{"compound": "gas-phase reaction Si(OCH3)3(CH2CH2CH3) + Si(O)(OSiH3)3 → Si(OCH3)3(CH2CHCH3) + Si(OH)(OSiH3)3", "system": "second reactant: a molecular model of a non-bridging oxygen, which is an Si-O radical; surface modeled: silica", "method": "r2SCAN-D4//ωB97X-D3(BJ)", "remark": "not checked against measurements", "reaction enthalpy at 298 K [kJ/mol]": -114.9}
{"compound": "reaction Ni(PF3)* → Ni* + PF3* on Ni-terminated δ-Ni2Si(100) (axes b < a < c)", "method": "harmonic transition-state theory on optB88-vdW//rev-vdW-DF2", "remark": "the same calculation in rev-vdW-DF2 missed its lab check on barriers", "log10 of the forward rate constant in s⁻¹ (200 °C)": 5.0, "log10 of the forward rate constant in s⁻¹ (300 °C)": 6.3, "log10 of the forward rate constant in s⁻¹ (400 °C)": 7.3, "log10 of the backward rate constant in s⁻¹ (300 °C, per site at unit coverages)": 6.3}
{"compound": "the gas-phase dissociation MnBr(CO) → Mn(CO) + Br", "method": "ωB97M-V//ωB97X-D3(BJ)", "remark": "not checked against measurements; a ligand is only loosely held, with no true bond", "bond dissociation energy at 0 K [eV]": 3.27}
{"compound": "Ru(0001) slab, initially bare, with F surface coverage of 23.8 atoms per square nanometre", "system": "removal of one surface atom as RuF5(g), A = 0.76 nm² per surface cell", "method": "r2SCAN+rVV10", "remark": "not checked against measurements; a rebuilt layer, which a real surface needn't reach; an upper bound", "removal energy (at the easiest site found, with any ligands taken from the surface) [eV]": 2.61}
{"compound": "diamond cubic Si", "space_group": "Fd-3m", "system": "interstitial Fe next to interstitial H, charge +1, spin 1, about Cs symmetry, nucleus: Si with 4 Si at 2.35 to 2.38 Å and 1 Fe at 2.83 Å, 2.83 Å from the atom with the most spin, mean of 2 alike", "method": "DD-PBE0 on HSE06 geometries", "remark": "the isotropic part lacks core polarization", "isotropic ²⁹Si hyperfine coupling a [MHz]": -8.13, "axial ²⁹Si hyperfine coupling b (A∥ = a + 2b) [MHz]": -0.87}
{"compound": "freestanding (110)-oriented tetragonal ZrO2 (P42/nmc) thin film with a thickness of 6 cation layers", "system": "indexing cell 3.6 Å × 3.6 Å × 5.2 Å, H2O uptake of 1 per 26 Å² per side", "method": "r2SCAN on r2SCAN+rVV10 geometries", "remark": "not checked against measurements; it may have no barrier to the lower form; sensitive to the arrangement of H; only metastable", "magnitude of the difference between its faces' vacuum levels [eV]": 0.09}
{"compound": "C", "space_group": "Fd-3m", "system": "H on C's site, charge -1, 2 unpaired electrons, H relaxed off the site, no free-carrier scattering, 1e20 defects/cm³", "method": "PBEsol (partly with r2SCAN force constants) + T-matrix and Boltzmann transport", "remark": "the same calculation in r2SCAN missed its lab check on dopants that give free carriers; leaves out scattering by the defect's spin or reorientation; from a small supercell, whose images affect the defect strongly", "mean phonon-defect scattering rate (4 THz) [ns⁻¹]": 0.37, "mean phonon-defect scattering rate (6 THz) [ns⁻¹]": 2.0, "mean phonon-defect scattering rate (8 THz) [ns⁻¹]": 6.7, "mean phonon-defect scattering rate (12 THz) [ns⁻¹]": 46, "mean phonon-defect scattering rate (16 THz) [ns⁻¹]": 150, "mean phonon-defect scattering rate (24 THz) [ns⁻¹]": 100}
{"compound": "clean TiN(100)", "system": "reaction HfCp2Cl2 → Hf(C5H5)2Cl* + Cl* (HfCp2Cl2 = dichlorobis(cyclopentadienyl)hafnium), 1.16 nm² supercell, gas pressure 10 Pa", "method": "transition-state theory on optB88-vdW//r2SCAN+rVV10", "remark": "r2SCAN+rVV10 missed its lab check on sticking probabilities; the product can fall back, so it assumes a further step that takes 1 s", "log10 of the net rate per site in s⁻¹, ignoring competing reactions (150 °C)": -3.5, "log10 of the net rate per site in s⁻¹, ignoring competing reactions (250 °C)": -4.8, "log10 of the net rate per site in s⁻¹, ignoring competing reactions (350 °C)": -6.2, "log10 of the net rate per site in s⁻¹, ignoring competing reactions (450 °C)": -7.2}
{"compound": "MoO2F2* → MoO2F* + F* on Mo(111)", "method": "rev-vdW-DF2", "remark": "this method missed its lab check; no saddle, as the path falls straight to the products", "energy of the proposed path's top above the adsorbed reactant [eV]": 0.26, "energy of the proposed path's top relative to the gas-phase reactant [eV]": -5.24}
{"compound": "dissociative ionization of gas-phase CoF4 by electron impact to give CoF3⁺ + F + 2e⁻", "method": "B2GP-PLYP-D3(BJ)//ωB97X-D3(BJ)", "remark": "not checked against measurements; a ground state's spin is unsure", "thermochemical threshold energy at 0 K [eV]": 14.83}
{"compound": "the reactant complex of the gas-phase reaction Hf(CH3O)(MeCp)2(CH3) + C6H5OH → Hf(OC6H5)(CH3O)(MeCp)(CH3) + MeCpH", "system": "singlet; second reactant: a molecular model of a phenolic hydroxyl; surface modeled: an oxidised carbon mask, or a resist; MeCpH: 1-methylcyclopentadiene", "method": "ωB97X-D3(BJ)", "Hf-C distance (bond that the reaction breaks) [Å]": 2.49, "Hf-C Mayer bond order (bond that the reaction breaks)": 1.69, "H-O distance (bond that the reaction breaks) [Å]": 0.98, "H-O Mayer bond order (bond that the reaction breaks)": 0.88, "Hf-O distance (bond that the reaction forms) [Å]": 3.90, "Hf-O Mayer bond order (bond that the reaction forms)": 0.05}
{"compound": "Ga-substituted wurtzite Al0.67Sc0.33N (8.33% cation-site substitution)", "system": "(0001) layer biaxially strained by +3%, one Al28Sc16Ga4N48 quasirandom cell, no configurational averaging", "method": "r2SCAN+rVV10", "volume per cation site [Å³]": 23.54, "c/a ratio": 1.428, "mean internal parameter u": 0.4149, "mean in-plane stress (positive if tensile) [GPa]": 7.4}
{"compound": "monoclinic HfO2", "system": "complex of F incorporated on the O sublattice and N incorporated on the O sublattice, charge +1, spin 1/2, on the O site with 3 Hf at a mean 2.08 Å and the O site with 3 Hf at a mean 2.08 Å, about C1 symmetry, nucleus: Hf with 6 O at 2.04 to 2.23 Å and 1 N at 2.12 Å, 2.12 Å from the atom with the most spin", "method": "HSE06", "remark": "this charge is never the stable one; the isotropic part lacks core polarization", "principal ¹⁷⁷Hf hyperfine value (smallest in size) [MHz]": -22.8, "principal ¹⁷⁷Hf hyperfine value (middle in size) [MHz]": -24.3, "principal ¹⁷⁷Hf hyperfine value (largest in size) [MHz]": -26.0}
{"compound": "amorphous form of InGaZnO4", "system": "Zn atom (bonded to 5 O and 1 H; to 6 O without the defect; 2.02 Å from the defect) at an O vacancy holding one H (charge -1; as H on metal; the missing O was bonded to 1 In, 2 Ga and 1 Zn; nearest metals Ga at 2.0 Å, Zn at 2.0 Å, Ga at 2.2 Å, In at 2.4 Å and Zn at 3.3 Å)", "method": "HSE06 on r2SCAN geometries", "remark": "such values missed their lab check; a learned potential made the glass; it may ionize in a larger cell; metals trap two of the electrons, and in HSE06 such forms are almost never as stable as charge +1", "quadrupole coupling C_Q of ⁶⁷Zn [MHz]": -11.4}
{"compound": "bare Ge(100), with buckled dimers (p(2×2))", "system": "reaction HfCl3* → HfCl2* + Cl* (further dissociation; following HfCl4 → HfCl3* + Cl*; the grafted Hf is bonded to two Ge of the surface), lateral cell area of 1.28 nm²", "method": "transition-state theory on HSE06-D3(BJ)//r2SCAN+rVV10", "remark": "not checked against measurements", "log10 of the rate constant of crossing the barrier in s⁻¹ (100 °C)": -10.4, "log10 of the rate constant of crossing the barrier in s⁻¹ (200 °C)": -5.4, "log10 of the rate constant of crossing the barrier in s⁻¹ (300 °C)": -2.2, "log10 of the rate constant of crossing the barrier in s⁻¹ (400 °C)": 0.1}
{"compound": "an isolated pair of neutral Mg and Br atoms", "system": "lowest electronic state found, relative to the separate atoms", "method": "scalar-relativistic PBE0", "remark": "not checked against measurements", "interaction energy (2 Å apart) [eV]": -1.922, "interaction energy (2.2 Å apart) [eV]": -2.750}